DFT results

| Formula | Theory | Remark | d_min(C–Ru), adsorbate C to surface Ru [Å] | d_min(N–Ru), adsorbate N to surface Ru [Å] | Intra-adsorbate C–N bond length [Å] |
|---|---|---|---|---|---|
| CH3N(CH)CH3 on Ru(0001) | rev-vdW-DF2 | some starts fell apart, so it may be short-lived | 2.09 | 2.18 | 1.48 |